Computed values

Formula & System & Functional & Remark & Internuclear distance of the aluminum-fluorine bond [angstrom] & Shortest Al–N bond [angstrom] & Maximum bond distance r$_{max}$(Al–N) [angstrom] \\
\hline
F-covered AlN(0001) (3 F per 4 topmost Al) & surface Al atom (bonded to F and 3 N; 1.7 Å below the adsorbate-free surface's top heavy atom; one of 2 alike) beside intact adsorbed MoO2Cl2, coverage 1.00 × 10¹⁴ cm⁻² & r2SCAN+rVV10 & the slab has an unscreened polarization field; a bond of the surface opens & 1.65 & 1.90 & 1.91 \\